Computed values

compound & theory & remark & result \\
\hline
non-crystalline Ge–Te (41 at.% Ge and 59 at.% Te) & r2SCAN with HSE06's shift & a learned potential made the glass; this method failed a lab check: Tauc gap, between like materials & calculated Tauc gap 0.403 eV \\
amorphous Zr41Si25Hf22Al12 oxide & r2SCAN with HSE06's shift & a learned potential made the glass & calculated Tauc gap 5.35 eV; refractive index at 633 nm 1.946 \\
amorphous Y66Zr26Nb8 oxide & r2SCAN with HSE06's shift & a learned potential made the glass & calculated Tauc gap 4.65 eV; refractive index at 633 nm 2.062 \\
non-crystalline Al-Hf-Zr-La-O-N (cation ratio Al:Hf:Zr:La = 34:31:22:13, N/(N+O) = 0.13) & r2SCAN with HSE06's shift & a learned potential made the glass & calculated Tauc gap 4.09 eV; refractive index at 633 nm 2.065 \\